Simulation summary

[r²SCAN molecular dynamics] Si(111), with one H on each top Si atom, then modified (added H: 5.2 per nm²), recoil ejection of SiH3 from the surface, individual trajectory after a 3.931 eV surface-normal kick toward the vacuum on SiH₃ as a whole, linked to the slab by 1 Si–Si bond, its Si located 0.55 Å below the uppermost atom, 1.15 nm² cell at 0 K: local moment μ(SiH₃) (within atomic spheres, t = 10.56 fs) = 0.00 μ_B, local moment μ(SiH₃) (within atomic spheres, t = 23.3 fs) = 0.00 μ_B, local moment μ(SiH₃) (within atomic spheres, t = 38.7 fs) = 0.00 μ_B, local moment μ(SiH₃) (within atomic spheres, t = 58.5 fs) = 0.21 μ_B, local moment μ(SiH₃) (within atomic spheres, t = 87.1 fs) = 0.27 μ_B
[r2SCAN] non-crystalline In–Ga–Zn oxide with [In]:[Ga]:[Zn] = 5:1:3, O atom (bonded to 2 In and 2 Zn; to 3 In and 2 Zn without the defect; 3.66 Å from the defect) at interstitial H (charge -1; as a hydroxyl; nearest metals Ga at 2.4 Å, Ga at 2.6 Å, Zn at 2.6 Å, In at 2.7 Å and In at 2.8 Å) (remark: such values missed their lab check; a learned potential made the glass; it may ionize in a larger cell; metals trap two of the electrons, and in HSE06 such forms are almost never as stable as charge +1; includes a lasting rearrangement of the glass; the sign means little, as η is near 1): ¹⁷O C_Q = 1.88 MHz, quadrupolar asymmetry = 0.96
[harmonic transition-state theory on rev-vdW-DF2] BCl₃(a) → BCl₂(a) + Cl(a) on the Mo(321) surface with a preadsorbed boron density of 23.4 atoms/nm², periodic surface cell of 1.11 square nanometres (remark: this method missed its lab check on clean surfaces' barriers; the layer has a lower arrangement that the search missed; the saddle has no imaginary mode on a rigid slab; the surface itself rearranges; counts from the reactant's rearranged layer): common logarithm of the reaction probability per molecule striking the surface from the gas at 300 °C = 0.0
[r²SCAN ΔSCF on r²SCAN+rVV10 geometries] amorphous SiO2 with 4.1 OH per nm², F atom (bonded to B; one of 2 alike) of intact adsorbed BF3, coverage 0.69 per nm² (remark: its lab check passed, but had no case like this; one small patch, and a learned potential made the glass; the surface is metastable, as it has a lower form; at best metastable, as a reacted form is lower): binding energy Eb of the fluorine 1s level with respect to the vacuum level of the surface without adsorbates (calibrated to one measured line) = 692.26 eV
[ωB97M-V//ωB97X-D3(BJ)] gas-phase reaction CoCp(CO)2 + SiH(NH2)3 → CoH(CO)2 + Si(NH2)3(cyclo[CHCHCHCHCH]), second reactant: a molecular model of a hydride on nitride; surface modeled: silicon nitride (remark: not checked against measurements; the saddle lies below the separated products; another of the model's groups binds in the highest saddle, which may lie too low): ΔH‡ (298 K, triplet path, vs. separated reactants) = 115.0 kJ mol⁻¹
[r2SCAN] glassy InGaZnO₄, O atom (bonded to 1 In, 1 Ga and 1 Zn; to 1 In, 1 Ga and 2 Zn without the defect; 1.64 Å from the defect) at interstitial H (charge -1; as a hydroxyl; nearest metals Zn at 2.2 Å, Zn at 2.4 Å, In at 2.8 Å, Ga at 2.9 Å and Zn at 3.1 Å) (remark: such values missed their lab check; a learned potential made the glass; metals trap two of the electrons, and in HSE06 such forms are almost never as stable as charge +1; includes a lasting rearrangement of the glass): ¹⁷O C_Q = -2.85 MHz, quadrupolar asymmetry = 0.77
[ωB97M-V/SMD//B3LYP-D4] first transition state in the aqueous cleavage of the Si-C bond of Si(OH)3-CH2OH (a cluster model of a low-k film, as made or after a plasma) by OH⁻, 3 further explicit waters, etchant at 1 mol/L, associative path; at this point: Si-O forms: Si-C Wiberg bond order (bond to the leaving group) = 0.75, IAO partial charge of the central Si = 1.76 e, IAO charge on the leaving C = -0.47 e, Wiberg index for the partially formed Si-O bond = 0.23
[PBEsol] polar orthorhombic (Pca21) HfO2 with Mg on 3.12% of the cation sites and compensating vacancies on 1.56% of the O sites, (111) film at +2% biaxial strain, one quasi-random Hf31MgO63 cell, single domain, axis 1 the long one and 3 along the polarization as counted from fluorite (remark: not checked against measurements): stress-form piezoelectric constant (e33) = -1.20 C/m², stress-form piezoelectric constant (e31) = -2.22 C/m², stress-form piezoelectric constant (e32) = -1.55 C/m², stress-form piezoelectric constant (e15) = -0.38 C/m², stress-form piezoelectric constant (e24) = 0.65 C/m²